Formula & Space group & System & Functional & Remark & Result \\
\hline
sodium lanthanum titanate & P4/mmm, tetragonal & lattice fixed to that of NaLaZr2O6 & r²SCAN & - & calculated band gap 1.92 eV \\
ordered Sr0.5Ca0.5FeO3 & P4/mmm, tetragonal & - & GGA-PBE & - & magnetic moment 0.71 μB per atom \\
Ti2CrN3 & Immm, orthorhombic & - & MACE-MPA-0 (machine-learned potential) & - & relative energy E_rel (reference: C2/m ordering) -14.79 meV/atom \\
Li2TaNbO6 & R-3 & -2% uniaxial strain along [1-100] & PW91 & doubtful & orientationally averaged effective hole mass (harmonic average) 1.742 m_e \\